GGA-PBEsol gives RuAl2 [I4/mmm] an incompressibility of 179 GPa. r²SCAN predicts that Ta2Nb2CN [P3m1] (+2% biaxial strain in the (11-20) plane, other dimensions held) (remark: without LO-TO splitting) has a top zone-centre optical mode of 620 cm^-1. PET-OMat-S+D3(BJ) (machine-learned potential) predicts that ZrSn2S2Se4 [P3m1] has a formation enthalpy of -0.77 eV per atom. r²SCAN predicts that Cu2In2Sn [P-3m1] has a computed electronic band gap of 0.00 eV. r²SCAN gives W2TiMoSe8 [Pmm2] (remark: doubtful: it includes the strain energy of another functional's geometry) a formation enthalpy of -0.75 eV per atom. r2SCAN+D3(BJ) gives K3Ag3Sb2 [R-3m] a formation enthalpy of -0.41 eV per atom. HSE predicts that B4P3Sb [P3m1] (-0.5% uniaxial strain along [1-100]) has a computed direct gap E_g,dir of 1.948 eV. HSE gives Cu2CdGeS2Te2 [C2] a formation enthalpy of -0.40 eV per atom.